Crystal & Space group & Theory & ρ [g/cm3] & Mean nearest-neighbour (NN) spacing [angstrom] & Unit-cell parameter a [angstrom] & Unit cell dimension b [angstrom] & c-axis lattice parameter [angstrom] & Average distance between Ni and its 6 nearest neighbours [angstrom] \\
\hline
NiAlO$_4$ & Pmmm & r2SCAN & 4.651 & 1.848 & 2.858 & 6.112 & 6.118 & 1.853 \\